Calculated properties

Within rev-vdW-DF2, an ordered monolayer of the phosphonic acid C10H6F17O3P (R-PO(OH)2 → RPO3H* + H*, R = 1H,1H,2H,2H-perfluorodecyl, H* on a surface anion) on bare α-Al2O3(1-102) (3.08 molecules per nm², 3 per cell) (remark: protons moved, so the layer isn't quite the equation's product) is found to have a N_gauche in the tails of 1 per cell, an average number of molecule–surface bonds of 2 per molecule and a mean d(O_mol–Al_surf) of 1.83 Å.